Relaxed structures from a DFT study of an O vacancy near the interface of orthorhombic Hf0.5Zr0.5O2(100) on amorphous Al2O3

They can include metastable forms and reference structures, such as a clean host or a free molecule. Learned potentials proposed many of the starting structures, and made any amorphous part.

A reaction's end (Al54HHf25O180Zr25, charge +1), relaxed in HSE06:
285
Lattice="11.3069 0 0 0.0483 11.343 0 0 0 24.4208" pbc="T T T"
O 7.123 3.962 0.046
O 6.221 1.597 0.097
O 3.628 8.178 0.121
O 7.528 8.699 0.119
O 4.494 10.786 0.098
O 1.392 3.398 0.167
O 4.717 4.502 0.244
O 8.634 6.117 0.17
O 10.083 10.079 0.387
O 9.006 2.194 0.497
O 11.145 6.465 0.516
O 1.822 10.992 0.519
Zr 6.433 11.102 0.927
Zr 1.926 1.642 1.123
Zr 8.883 4.256 1.135
Zr 4.155 6.389 1.056
Zr 11.115 8.321 1.219
Hf 1.087 5.071 1.406
Hf 9.886 0.625 1.54
Hf 5.554 3.042 1.463
Hf 7.563 7.225 1.506
Hf 3.261 9.738 1.46
O 3.79 1.838 1.813
O 8.17 10.974 1.967
O 10.658 4.063 2.079
O 1.55 8.618 2.071
O 5.923 6.237 2.282
O 9.462 7.936 2.416
O 0.43 1.153 2.482
O 2.806 5.653 2.515
O 5.103 10.223 2.469
O 7.32 3.428 2.56
O 6.068 1.231 2.709
O 1.636 3.41 2.783
O 8.379 5.681 2.791
O 3.87 8.012 2.751
O 10.578 10.298 2.866
O 0.394 6.431 3.091
O 7.123 8.57 3.111
O 2.666 10.96 3.117
O 9.415 1.784 3.208
O 4.9 3.976 3.213
Zr 4.361 0.649 3.716
Zr 8.817 9.672 3.696
Zr 11.161 2.897 3.764
Zr 2.119 7.441 3.776
Zr 6.62 5.136 3.854
Hf 7.577 1.85 4.064
Hf 3.084 4.089 4.096
Hf 9.902 6.388 4.062
Hf 5.351 8.673 4.086
Hf 0.821 10.907 4.09
O 3.211 2.037 4.634
O 7.754 11.133 4.641
O 10.043 4.355 4.663
O 0.981 8.878 4.659
O 5.558 6.647 4.802
O 0.183 1.292 5.12
O 2.438 5.834 5.109
O 9.251 8.119 5.079
O 4.718 10.408 5.124
O 6.972 3.544 5.178
O 5.831 1.32 5.379
O 1.338 3.559 5.413
O 8.129 5.845 5.371
O 3.585 8.134 5.38
O 10.404 10.381 5.44
O 8.883 2.047 5.817
O 4.375 4.324 5.829
O 11.161 6.588 5.807
O 6.649 8.893 5.813
O 2.127 11.103 5.832
Zr 1.97 1.8 6.399
Zr 8.786 4.095 6.37
Zr 4.245 6.371 6.367
Zr 11.03 8.639 6.392
Zr 6.541 10.928 6.38
Hf 10.008 0.626 6.716
Hf 5.517 2.909 6.735
Hf 0.988 5.153 6.721
Hf 7.774 7.441 6.696
Hf 3.274 9.71 6.729
O 3.797 1.762 7.316
O 10.593 4.015 7.317
O 1.573 8.595 7.302
O 8.338 10.852 7.327
O 0.479 1.124 7.726
O 2.76 5.675 7.701
O 7.312 3.403 7.754
O 9.546 7.96 7.759
O 5.075 10.216 7.814
O 6.156 1.17 8.04
O 8.454 5.698 7.952
O 3.963 7.918 8.011
O 10.679 10.204 8.028
O 1.623 3.402 8.062
O 7.193 8.517 8.439
O 9.438 1.768 8.487
O 4.935 3.993 8.511
O 0.407 6.308 8.458
O 2.72 10.821 8.496
Zr 4.403 0.625 9.047
Zr 11.126 2.87 9.048
Zr 6.761 5.055 8.959
H 4.787 6.403 8.96
Zr 2.127 7.398 9.004
Zr 8.887 9.711 9.066
Hf 0.852 10.823 9.299
Hf 7.646 1.801 9.426
Hf 3.118 3.989 9.372
Hf 9.907 6.398 9.353
Hf 5.413 8.718 9.369
O 5.367 6.499 9.733
O 0.964 8.813 9.932
O 3.213 1.977 9.969
O 10.086 4.375 10.013
O 7.723 11.143 9.981
O 2.531 5.75 10.218
O 0.229 1.201 10.288
O 7.078 3.551 10.328
O 9.309 8.113 10.413
O 8.052 5.88 10.515
O 4.752 10.375 10.499
O 3.593 8.061 10.648
O 10.327 10.434 10.628
O 5.76 1.352 10.737
O 1.321 3.498 10.732
O 6.769 8.892 10.979
O 8.915 2.005 11.171
O 11.129 6.608 11.171
O 2.124 10.929 11.194
O 4.382 4.236 11.252
Zr 1.869 1.556 11.545
Zr 8.613 4.149 11.658
Zr 4.042 6.261 11.686
Zr 11.065 8.756 11.656
Zr 6.514 10.859 11.721
Hf 0.745 5.028 11.919
Hf 7.868 7.417 11.946
Hf 3.383 9.529 12.11
Hf 10.004 0.601 12.197
Hf 5.304 2.716 12.258
O 5.881 6.842 12.273
O 10.417 4.107 12.688
O 2.308 5.922 12.729
O 8.437 10.672 12.713
O 3.397 1.97 12.789
O 1.509 8.528 12.784
O 0.379 1.64 12.934
O 7.099 3.356 12.963
O 8.285 5.704 13.075
O 9.671 8.079 13.122
O 5.195 9.762 13.146
O 11.127 10.345 13.109
O 6.084 0.889 13.232
O 3.802 7.67 13.427
O 7.372 8.253 13.799
O 9.423 1.945 13.924
O 1.342 3.874 13.909
Al 5.615 7.798 13.863
O 2.874 10.422 13.903
Al 10.955 2.962 13.974
O 4.392 3.799 14.146
Al 2.088 7.152 14.062
Al 8.658 9.497 14.086
Al 2.866 2.906 14.208
Al 1.2 9.911 14.206
Al 7.919 2.717 14.371
O 0.297 6.366 14.468
Al 7.673 5.737 14.738
Al 10.172 7.361 14.741
O 5.917 6.078 14.755
Al 6.39 0.326 14.866
Al 4.199 9.937 15.028
Al 4.463 5.18 15.204
O 2.741 5.812 15.344
O 1.574 8.421 15.291
O 7.761 10.536 15.268
O 8.097 4.139 15.407
Al 0.951 4.96 15.415
O 10.028 9.057 15.39
O 6.99 1.811 15.503
O 5.265 8.518 15.473
O 2.296 2.115 15.565
O 10.797 3.86 15.602
O 0.769 10.973 15.638
O 8.904 6.609 15.717
O 5.046 11.315 15.811
Al 1.635 0.902 16.525
O 3.225 9.928 16.538
Al 11.001 9.967 16.588
Al 9.359 3.979 16.67
O 4.434 4.904 16.953
Al 6.109 8.145 16.991
Al 2.193 8.635 16.959
Al 8.196 10.3 16.966
Al 7.316 1.99 17.202
O 1.157 5.237 17.227
O 9.065 2.322 17.293
O 7.845 8.623 17.323
O 6.638 6.457 17.413
O 9.797 10.898 17.438
Al 2.91 5.661 17.494
Al 4.324 10.997 17.503
Al 8.544 6.88 17.673
O 7.283 0.293 17.754
O 0.447 1.369 17.767
O 3.081 7.381 17.773
O 0.7 9.169 17.809
O 2.776 0.637 17.859
O 6.433 3.23 17.895
Al 5.927 4.865 17.914
O 5.338 9.417 17.92
O 8.976 5.082 17.986
Al 10.088 1.186 18.233
O 10.315 7.154 18.261
Al 0.202 5.859 18.599
O 5.046 0.286 19.015
Al 1.627 1.085 19.183
O 3.096 5.347 19.308
Al 11.338 8.341 19.308
Al 6.881 0.107 19.47
O 1.204 7.005 19.486
Al 4.993 9.226 19.609
O 1.661 2.844 19.75
O 5.844 4.948 19.679
O 7.967 6.809 19.725
O 10.179 2.117 19.783
O 10.837 4.737 19.775
Al 3.047 7.25 19.765
O 3.214 9.206 19.838
O 4.982 7.487 19.871
O 8.767 0.179 20.01
Al 9.027 5.142 19.959
O 0.518 11.185 19.989
O 9.822 8.906 20.144
Al 3.039 3.881 20.248
O 4.436 2.833 20.331
O 8.103 3.706 20.318
Al 4.426 1.078 20.449
O 6.796 1.633 20.364
Al 0.069 3.204 20.413
Al 6.293 6.465 20.353
O 6.411 10.015 20.36
O 2.747 0.546 20.517
Al 6.258 3.383 20.47
Al 8.584 1.981 20.64
Al 10.238 10.595 20.666
Al 2.049 10.24 20.751
O 0.817 8.942 20.975
Al 8.897 7.701 21.145
O 9.312 6 21.568
O 3.03 7.177 21.81
O 2.503 4.295 21.94
O 4.994 0.298 21.968
O 7.74 8.713 22.049
O 0.204 2.762 22.123
O 6.403 6.267 22.093
Al 6.312 10.297 22.11
O 6.214 3.532 22.286
O 8.725 2.07 22.41
O 0.465 6.357 22.448
Al 0.269 8.115 22.411
O 2.781 10.095 22.423
O 10.28 10.566 22.418
Al 2.125 5.904 22.646
O 5.295 8.895 22.571
Al 3.591 8.553 22.808
Al 1.781 2.979 22.914
O 9.866 7.988 22.907
Al 3.636 0.138 23.11
Al 6.591 7.787 23.126
Al 10.059 6.009 23.289
O 2.729 1.604 23.396
Al 7.273 2.506 23.377
Al 10.181 2.474 23.421
Al 6.061 4.989 23.413
Al 8.847 9.583 23.407
O 7.421 10.87 23.393
O 10.041 4.233 23.778
O 0.812 8.942 23.834
Al 0.242 10.679 23.817
O 11.147 1.094 24.226
O 2.436 5.834 24.373
O 5.946 6.686 24.361
